{"compound": "Re3Se4Cl", "space_group": "No. 2", "method": "DD-r2SCANH with spin-orbit coupling", "smallest vertical gap relative to the band gap Eg, both from DD-r2SCANH [eV]": 0.19}